Simulation summary

Compound	Symmetry	Case	Method	Remark	Result
monoclinic VTi3O8	P2/m	N substitutional on O (N_O) (site 4 of 4), 1 in 32	HSE06	-	a-axis length 4.573 Å; b 2.950 Å; c lattice constant 9.130 Å; doped-site bond distance d_avg, averaged over the 3 nearest neighbours 1.878 Å; ΔV_atom/V_atom 1.177 %
alpha′-Ag3In	Pm-3m	-	optB86b-vdW	doubtful: it includes the strain energy of another functional's geometry	heat of formation 0.0 eV per atom
monoclinic Al2ScY3N6	C2/m	-	PBEsol	-	volume 12 Å³ per atom
LaNi4Zn2	I4/mmm	(101) surface, 11.7 Å film	r2SCAN	-	average nearest-neighbor distance ⟨dNN⟩ 2.454 Å; distance between the top and bottom atomic planes of the slab 9.841 Å; min. internuclear distance 2.334 Å
tetragonal ordered Co5Mo0.5W0.5Si4	I4/mmm	-	BEEF-vdW	doubtful: it includes the strain energy of another functional's geometry	E_mix (ref. Co5WSi4 and Co5MoSi4, both P4/mmm) -0.935 meV atom⁻¹
cubic VMg2O4	Fd-3m	Ag substitutional on Mg (Ag_Mg), 1 in 8	v2-sregTM	-	DOS within ~0.4 eV of EF 0.291 states/eV per atom; near-EF spin polarization 98.59 %; total spin magnetic moment of the cell 3 μB; largest atomic spin magnetic moment 0.890 μB
monoclinic Pb2GeBr6	C2/m	-	r²SCAN+rVV10	-	a-axis length 7.345 Å; b 4.242 Å; c lattice constant 19.22 Å; D_calc 5.403 g/cc; average nearest-neighbor distance ⟨dNN⟩ 2.968 Å; average distance d_avg from Ge to the 6 nearest atoms 2.863 Å
monoclinic InZnCsP2	C2/m	(010) facet, 8.3 Å film	HSE06	-	average nearest-neighbor distance ⟨dNN⟩ 2.662 Å; distance between the top and bottom atomic planes of the slab 7.186 Å; min. internuclear distance 2.287 Å
K2FeGeTe4	I-42m	Ag substituting for Fe, 1 in 4	GAM	-	total spin magnetic moment of the cell 13 μB; largest atomic spin magnetic moment 3.423 μB
monoclinic PtRhSr4	C2/c	(001) facet, 5.6 Å film	PBEsol	-	DOS within ~0.2 eV of EF 0.616 states/eV per atom
Ti2SiAsTe2	-	two-dimensional structure	PBEsol	-	DOS within ~0.4 eV of EF 0.364 states/eV per atom
monoclinic LaSe2	P21/c	S substitutional on Se (S_Se) (next to 1 Se), 1 in 16	AM05	doubtful: it includes the strain energy of another functional's geometry	substitution energy E_sub 0.1 eV
CaF2-type UN2	-	(111) facet, 9.0 Å film	LDA+SOC	-	surface energy per unit area 1.4 J m⁻²
PtSn2Nb2S10	Cm	sheet, 1 layer	PET-MAD-S 1.6+D3(BJ) (machine-learned potential)	-	cleavage energy 0.4 J m⁻²
FeCo3Pt2Ni6	Immm	-	PET-OMat-S (machine-learned potential)	-	vt (polycrystal) 2.770 km/s; θD^el 404.4 K
Al2Ba3GeSi	-	(100) thin film, about 11 Å thick (on the ordered crystal's own axes)	HSE06	-	calculated bandgap energy 0.0 eV